Task: estimate the vdW-DF3-opt2 result for tetragonal intermetallic Hf$_{4}$FePt [P4/mcc].
Answer: density of states within about 0.4 eV of the Fermi level 1.049 states/eV per atom

Q: What does DFT-PBEsol give for tetragonal intermetallic Co$_{8}$Ga [I4/mmm]?
A: The density of states within about 0.4 eV of the Fermi level is 1.060 states/eV per atom, the spin polarisation near the Fermi level is -50.05 % and the largest spin moment on one atom is 1.514 μB.